When SrCd2O3 in Cmmm, #65 (on the lattice of SrMn2O3) is calculated with PBE, the D(E) averaged from about 0.2 eV below to about 0.2 eV above E_F is 0.207 states/eV per atom.
We ran PBE+D3 on Rb2LuAgI6 in Fm-3m, #225 and found that its m_e* is 0.22 m₀.